Simulation summary

tetragonal Al4InPSb4 (space group I-4), (100) surface plane, 14.4 Å film by MGGAC => computed band gap 0.97 eV
orthorhombic Cd2MgS3 (space group Cmc2_1), (100) surface plane, 6.1 Å film by WC => computed band gap 2.59 eV
pyrite palladium dinitride (space group Pa-3), (110) surface plane, 3.4 Å film by HSE03 (remark: doubtful: the gap is so narrow that the bands may be crossed or inverted) => computed band gap 0.14 eV
Mg2CdZnS4 (space group Cm), (010) surface, 4.0 Å film by HSE06 hybrid DFT => computed band gap 4.19 eV